Computed values

Crystal & Case & Functional & e²qQ/h for ⁶⁹Ga [MHz] & N↑ − N↓ in the atom's Voronoi cell [electrons] \\
\hline
GaN (gallium mononitride) & complex formed by S substituting for N and Fe substituting for Ga (S_N–Fe_Ga), charge 0, spin 2, about Cs symmetry, nucleus: Ga with 4 N at 1.90 to 1.97 Å, 3.27 Å from the atom with the most spin, mean of 2 alike & r2SCAN on HSE06 geometries & -13.4 & 0.006 \\